DFT results

La₃YO₆ (R3̄) / DFT-HSE06 / total (electronic + ionic) dielectric constant 15.5
HfZrTc₂ (110) (Fm3̄m) / DFT-r2SCAN / adsorption energy of the undissociated H₂O molecule with the r²SCAN meta-GGA -0.69 eV
Mg₂Si (magnesium silicide) (Fm3̄m), (111) surface plane / r²SCAN+rVV10 / semilocal electron affinity χ = E_vac − EC 2.88 eV / VBM depth below vacuum (semi-local functional) 3.28 eV
SrMg₂Cl₆ (P3̄1m) / r²SCAN+rVV10 / shear modulus 16 GPa / E-modulus 43 GPa